Simulation summary

Calculations on C11b MoSi<sub>2</sub> with S substituted on Si sites at the (114)[1-10] symmetric tilt grain boundary (1 solute atom per 0.81 nm²) with PBEsol (remark: not checked against measurements) yield an energy change on moving the solute from a substitutional site in bulk MoSi<sub>2</sub> to the most stable segregation site of -1.05 eV. Calculations on Sb occupying Si sites at the coincidence-lattice interface of tetragonal MoSi<sub>2</sub>(110) against Ti-terminated TiN(111) (0.71 nm² of interface per solute atom, surface cell ratio 4:9, relative rotation 0.1°, residual TiN strain 0.9% / 0.6%) with RPBE (remark: not checked against measurements; an idealized interface, with no sites tried inside the TiN) yield an energy change on moving the solute from a substitutional site in bulk MoSi<sub>2</sub> to the most stable segregation site of -0.48 eV.